{"compound": "monoclinic ZrO2", "system": "Si_Zr-v_O, charge +1, spin 1/2, on the O site with 3 Zr at a mean 2.09 Å, about C1 symmetry", "method": "HSE06", "remark": "this charge is never the stable one", "total net spin on oxygen atoms [electrons]": 0.31, "total net spin on silicon atoms [electrons]": 0.01, "total net spin on zirconium atoms [electrons]": 0.68}